Calculated properties

formula & symmetry & case & method & remark & result \\
\hline
rhombohedral boron monoselenide (BSe) & R-3m & (0001) plane strained biaxially by +1.6% & r2SCAN+D3(BJ) & doubtful: two programs disagree under rev-vdW-DF2 & lattice constant c 21.08 Å; strain normal to the (0001) plane -0.049 % \\
rhombohedral H$_4$SnNI$_3$ & R3 & - & MACE-MPA-0 (machine-learned potential) & - & formation energy -0.61 eV per atom \\
cubic Zn$_3$CdSe$_4$ & P-43m & - & PET-OMAD-S+D3(BJ) (machine-learned potential) & - & volume 23.0 Å³ per atom \\
rhombohedral Al$_4$Sb$_3$As & R-3m & - & HSEsol & - & density of states within about 0.2 eV of the Fermi level 0.352 states/eV per atom \\